Calculated properties

antipolar Pbca ZrO2 (211) slab in vacuum (4 cation layers), indices in the a, b, c = 10.1, 5.3, 5.1 Å setting, adsorbate-free / r2SCAN+rVV10 (remark: not checked against measurements; the k-mesh can miss a band edge) / average ionization potential of the two surfaces: 7.07 eV / electron affinity E_vac − EC (avg. of both sides): 3.05 eV / theoretical band gap (counting any surface states): 4.02 eV
rutile (titanium dioxide), Ti monovacancy, charge -3, spin 1/2, about C1 symmetry, nucleus: Ti with 6 O at 1.87 to 2.03 Å, 1.99 Å from the atom with the most spin / PBEsol on HSE06 geometries (remark: this charge is never the stable one) / A_iso(⁴⁷Ti): 2.48 MHz / A_dip(⁴⁷Ti) (A∥ = A_iso + 2A_dip): -0.13 MHz / ⁴⁷Ti quadrupolar coupling constant: 20.3 MHz / local spin population from Voronoi analysis: -0.030 electrons
gaseous InMe(OH2), name: aqua(methyl)indium / ωB97M-V//ωB97X-D3(BJ) (remark: not checked against measurements) / vertical ionization potential: 7.12 eV / adiabatic ionisation potential (AIP): 6.80 eV / adiabatic EA (anion relaxes to weakly associated fragments): 0.20 eV / anion VDE (anion is a weakly bound complex of fragments): 0.43 eV
amorphous Al2O3 with 7.2 OH per nm², reaction [C5H7O2]* + Mo(CO)6 → [C5H7O2]Mo(CO)5* + CO at a full inhibitor layer of acetylacetone (enol) (bound by Hacac + OH* → C5H7O2* + H2O; 3.6 per nm²), less one molecule per cell,, 1.11 nm² cell, gas at 10 Pa / transition-state theory on rev-vdW-DF2//r2SCAN+rVV10 (remark: not checked against measurements; one patch of a glass that a learned potential made; the slab has a lower form; with estimated vibrations) / Arrhenius activation energy at 250 °C, relative to the adsorbed state: 1.23 eV / log10 of the first-order rate constant for reaction of the adsorbed species, in s⁻¹, at 250 °C: 1.5 / log10(k_rev/s⁻¹) at 250 °C: 8.1 / log10 of the fraction of impinging molecules that react at 250 °C: -12.4
gaseous TiEtCl⁺, cation of: chloro(ethyl)titanium / ωB97M-V//ωB97X-D3(BJ) / multiplicity of the electronic ground state: 2
substitutional O at the Ni site 2.1 Å below the Al/Ni-terminated NiAl(110) surface, O displaced from the lattice site after relaxation / RPBE on rescaled rev-vdW-DF2 geometries (remark: the same calculation in rev-vdW-DF2 missed its lab check on pure metals; metastable, as the impurity lies lower away from the site) / substitution energy with O referenced to gas-phase H2O minus H2 and Ni to ferromagnetic bulk Ni: 1.66 eV / E_seg (vs. equivalent site 4.2 Å deep, negative when this site is preferred): -0.05 eV
held-flat layered hexagonal AlN with O on the anion sublattice (12.5% of sites) and compensating vacancies on the cation sublattice (4.17% of sites), Al46N42O6 supercell, zero stress / HSE06 on r2SCAN+rVV10 geometries (remark: this method missed its lab check) / theoretical band gap (counting any defect levels): 4.81 eV
reaction TiCpCl3(g) + 15/2 [AlH(CH3)2]2(g) → Al3Ti(s) + AlCp(g) + 10 Al(CH3)3(g) + AlCl3(g) + 15/2 H2(g) / optB88-vdW//rev-vdW-DF2 (remark: this method missed its lab check, putting depositions too far uphill) / electronic energy of reaction: 6.63 eV / free energy change of the reaction at 200 °C, 1 bar of each gas: -1.37 eV / free energy change of the reaction at 300 °C, 1 bar of each gas: -2.89 eV / free energy change of the reaction at 400 °C, 1 bar of each gas: -4.41 eV
MoBr3* on Mo(321) / rev-vdW-DF2 (remark: some starts fell apart, so it may be short-lived) / d_min(Mo_ads-Mo_surf): 2.32 angstrom / nearest surface Mo distance from adsorbate Br: 2.62 angstrom / longest molybdenum-bromine bond length in the adsorbate: 2.79 angstrom
SiO2 (amorphous, dried, strained and exposed Si, free OH: 1.4/nm²), N atom (bonded to H and 2 C) of intact adsorbed pyrrole, adsorbed at a surface density of 0.69 × 10¹⁴ per cm² / r2SCAN ΔSCF on r2SCAN+rVV10 geometries (remark: not checked against measurements; one small patch, and a learned potential made the glass; the surface is metastable, as it has a lower form) / core-level N 1s binding-energy shift (relative to N bonded to H and 2 C in gaseous pyrrole): 1.02 eV / initial-state part of the N 1s shift (relative to N bonded to H and 2 C in gaseous pyrrole): 2.10 eV / final-state (screening) part of the N 1s shift (relative to N bonded to H and 2 C in gaseous pyrrole): -1.08 eV
Zr(NMe2)4 adsorbed on Si(100)-(2×1), with one F on each dimer atom, coverage 0.85 × 10¹⁴ cm⁻², molecular state / r2SCAN+rVV10 (remark: at best metastable, as a reacted form is lower in r2SCAN+rVV10) / net charge of the adsorbed species by Bader partitioning: 0.13 e / vacuum level shift upon adsorption: -1.46 eV
SiO2 on the polar faces of 4H-SiC, Si atom (bonded to 1 O at 1.69 Å, 1 H at 1.72 Å and 3 C at 1.90 to 1.91 Å; bonded to the added H; 0.8 Å into the 4H-SiC from the interface at the Si face (0001) of 4H-SiC) at interstitial H (charge -1; 2.5 Å into the 4H-SiC from the interface at the Si face (0001) of 4H-SiC) in a stack / HSE06 ΔSCF (remark: atoms' shifts narrowly missed their lab check; one small model of the interface; the frozen core made Si's shifts 12% too large in test molecules) / ΔEB(Si 2p) relative to the mean EB inside the 4H-SiC without the defect: -0.33 eV
CCN adsorbed on Ru(10-15) / optB88-vdW//rev-vdW-DF2 (remark: the same calculation in rev-vdW-DF2 missed its lab check) / E_f [CH4(g)/NH3(g)/H2(g) reference]: 2.62 eV
interstitially dissolved F at the [1-10] symmetric tilt Σ3 (112) grain boundary in CsCl-type RhAl, solute concentration at the boundary of 1 atom/0.87 nm² / RPBE (remark: not checked against measurements) / ground-state-site segregation energy from an interstitial site in bulk RhAl (negative if energetically favourable): -1.48 eV
amorphous Ga-Zn oxide (Ga:Zn = 2:1), Ga atom (bonded to 5 O; 3.88 Å from the defect) at an O vacancy (charge 0; the missing O was bonded to 3 Ga; nearest metals Ga at 1.4 Å, Ga at 1.6 Å, Ga at 2.3 Å, Zn at 3.2 Å and Ga at 3.3 Å) / r2SCAN meta-GGA (remark: such values missed their lab check; a learned potential made the glass) / nuclear quadrupole coupling constant C_Q of ⁷¹Ga: -16.2 MHz / quadrupolar asymmetry: 0.67
amorphous Ta2O5 with 4.7 OH/nm², bis(ethylcyclopentadienyl)ruthenium adsorbed on a full inhibitor layer of butylphosphonic acid (bound by BuPO3H2 + OH* → PC4H10O3* + H2O; 4.7 per nm²), less one molecule per cell,, surface cell area 1.27 nm², p = 10 Pa / transition-state theory on optB88-vdW//r2SCAN+rVV10 (remark: not checked against measurements; one patch of a glass that a learned potential made; the reference layer relaxed to a lower form; the slab has a lower form; with estimated vibrations) / log10 of the equilibrium fractional coverage by the intact molecule at 250 °C, ignoring reactions: -5.4